| crystal | system | functional | remark | number of free carriers per dopant atom in the host bands |
|---|---|---|---|---|
| InGaZnO4 (R3m) containing 1.4×10²¹ cm⁻³ of B_In defects (11.1% of In sites) | crystalline, Ga and Zn in distinct layers, ordered neutral dopants, lattice constants fixed at pristine r2SCAN values, dopant site symmetry m, SOC neglected | LAK on r²SCAN geometries | not checked against measurements; another form is close in energy, and other methods may prefer it | 0.00 |